{"formula": "Fe in place of Ti at the 180° domain wall on (100) in tetragonal BaTiO3", "case": "with a and b clamped to SrTiO3, charge -1, defect at (0.5, 0.5, 0.5) of the non-polar parent's cell, one defect per 65 Å² of wall", "xc": "r2SCAN+rVV10", "shortest bond distance around Fe at the energetically preferred domain-wall site [Å]": 1.95, "Bader charge on Fe at the lowest-energy domain-wall site [e]": 1.82, "magnetic moment of Fe (at its best place at the wall) [μB]": 4.02, "shortest Fe bond length in the preferred domain [Å]": 1.93, "q_Bader(Fe) in the preferred domain [e]": 1.82, "magnetic moment of Fe (in its preferred domain) [μB]": 4.01}